Calculated properties

Calculations on BCl2 adsorbed on Mo(110) precovered with 23.2 B per nm² (1.12 nm² cell) with r2SCAN+rVV10//rev-vdW-DF2 (remark: the same calculation in rev-vdW-DF2 missed its lab check on clean surfaces; an adsorbed state may be short-lived) yield a change in adsorption energy from the clean surface (positive if weaker) of 0.70 eV.
With RPBE//rev-vdW-DF2, we obtain for CH3CH2OH adsorbed on the Ru(0001) surface with 1.9 preadsorbed EtCp ligands per nm² (slab cell with a surface area of 1.59 nm²) (remark: the same calculation in rev-vdW-DF2 missed its lab check on clean surfaces; the clean surface's cell may differ in width; it binds differently on the clean surface) a change in adsorption energy from the clean surface (positive if weaker) of 0.62 eV.